{"formula": "AlZnMg6SbTe7", "sg": "Pmn2_1", "xc": "DFT-HSE06", "theoretical minimum direct band gap [eV]": 2.35}
{"formula": "GaRbPo2", "sg": "C2/c", "xc": "DFT-HSE06", "theoretical minimum direct band gap [eV]": 1.18, "theoretical Eg^SOC [eV]": 0.52}
{"formula": "CaSi2O5", "sg": "P21/c", "xc": "DFT-HSE06", "theoretical minimum direct band gap [eV]": 6.84}
{"formula": "TlGeS", "sg": "P-3m1", "xc": "DFT-HSE06", "theoretical minimum direct band gap [eV]": 0.38}
{"formula": "GaCuSi2P4", "sg": "I-42m", "xc": "DFT-HSE06", "theoretical minimum direct band gap [eV]": 1.26, "theoretical Eg^SOC [eV]": 1.21}
{"formula": "AlGa2InO6", "sg": "C2/m", "xc": "DFT-HSE06", "theoretical minimum direct band gap [eV]": 4.21}
{"formula": "Mg11As4Se5", "sg": "I-4m2", "xc": "r²SCANh", "theoretical minimum direct band gap [eV]": 2.41, "theoretical Eg^SOC [eV]": 2.36, "density ρ [g cm⁻³]": 3.20, "energy relative to competing phases [meV per atom]": 34}
{"formula": "stannic oxide (SnO2)", "sg": "Pbca", "xc": "DFT-HSE06", "theoretical minimum direct band gap [eV]": 3.06, "observed": "SnO2 (rutile, P42/mnm): band gap = 3.7 eV"}
{"formula": "WSiO5", "sg": "C2/c", "xc": "DFT-HSE06", "theoretical minimum direct band gap [eV]": 3.88}
{"formula": "ordered In0.25Al0.75Sb", "sg": "Pmn2_1", "xc": "HSE06+D3", "theoretical minimum direct band gap [eV]": 1.51, "theoretical Eg^SOC [eV]": 1.19, "density ρ [g cm⁻³]": 4.84, "energy relative to competing phases [meV per atom]": 9}
{"formula": "CdBeTe2", "sg": "I-42d", "xc": "DFT-HSE06", "theoretical minimum direct band gap [eV]": 2.66, "theoretical Eg^SOC [eV]": 2.37}
{"formula": "HfSi5N8", "sg": "Pnma", "xc": "DFT-HSE06", "theoretical minimum direct band gap [eV]": 3.82, "theoretical Eg^SOC [eV]": 3.65, "density ρ [g cm⁻³]": 4.61, "energy relative to competing phases [meV per atom]": 43}
{"formula": "Bi2Mg5Te2", "sg": "P-3m1", "xc": "DFT-HSE06", "theoretical minimum direct band gap [eV]": 1.43, "theoretical Eg^SOC [eV]": 0.48}
{"formula": "Mo2WTa2O14", "sg": "C2/m", "xc": "DFT-HSE06", "theoretical minimum direct band gap [eV]": 3.40, "theoretical Eg^SOC [eV]": 3.26}
{"formula": "KGdC2O6", "sg": "C2/c", "xc": "DFT-HSE06", "theoretical minimum direct band gap [eV]": 5.70}
{"formula": "CaPbW2O8", "sg": "I-4", "xc": "DFT-HSE06", "theoretical minimum direct band gap [eV]": 4.87, "theoretical Eg^SOC [eV]": 4.29}